ωB97M-V//ωB97X-D3(BJ) run on F⁻ + Ni channel in DEA to gaseous NiF (remark: not checked against measurements) finished: reaction threshold energy from thermochemistry at 0 K = 1.15 eV